Simulation summary

We ran r2SCAN+rVV10 on Zn3In2Se6 (space group P3m1) and found that its magnetic moment is 0.00 μ_B/atom.
When Mg6SiO8 (space group Fm-3m) is calculated with r²SCAN, the magnetic moment is 0.00 μ_B/atom.
When Fe2Rh (space group Cmcm) is calculated with r²SCAN, the magnetic moment is 2.35 μ_B/atom.
When PbCuAsS3 (space group Pmn21) is calculated with r2SCAN+rVV10, the magnetic moment is 0.00 μ_B/atom.
We ran r2SCANh on Ga₃₁HoO₄₈ (space group P1, triclinic) (remark: 4f moments left out) and found that its magnetic moment is 0.00 μ_B/atom.
When In₃₆MnTe₁₈Se₁₇ (space group P3m1, trigonal) is calculated with r2SCAN+rVV10, the magnetic moment is 0.00 μ_B/atom.
When Sc₃SbSe₂ (space group Immm, orthorhombic) is calculated with r²SCAN, the magnetic moment is 0.00 μ_B/atom.
When IrNiHo (space group Imma, orthorhombic) is calculated with r²SCAN (remark: 4f moments left out), the magnetic moment is 0.00 μ_B/atom.
We ran r2SCAN+D4 on La₃NS₃ (space group Pnma, orthorhombic) and found that its magnetic moment is 0.00 μ_B/atom.
We ran r2SCANh on GeTe₇Se₈O₃₂ (space group P1, triclinic) and found that its magnetic moment is 0.00 μ_B/atom.
We ran r²SCAN on CdAuSm (space group P-62m, hexagonal) (remark: 4f moments left out) and found that its magnetic moment is 0.00 μ_B/atom.
We ran r2SCAN+rVV10 on CoSrSi (space group P4/nmm, tetragonal) and found that its magnetic moment is 0.00 μ_B/atom.